DFT results

We ran GGA-PBEsol on a neutral Mg-on-Pt antisite (next to 4 Mg and 8 Pt) in MgPt2 in I41/amd (24-atom cell, Mg-rich) and found that its defect formation enthalpy ΔHf is -1.5 eV.

When neutral V_{Si} in Sr2CuSi in R3m (28-atom cell, from the pure elements) is calculated with PET-OMat-S (machine-learned potential), the defect formation enthalpy ΔHf is 1.6 eV.

When neutral V_{Te} (site 5 of 6) in BiSb2GaTe6 in Cm (30-atom cell, from the pure elements) is calculated with LDA (remark: doubtful: it includes the strain energy of another functional's geometry), the defect formation enthalpy ΔHf is 1.3 eV.

When neutral V_{Ca} in CaY2AlO in P4/mmm (30-atom cell, from the pure elements) is calculated with r²SCAN, the defect formation enthalpy ΔHf is 0.7 eV.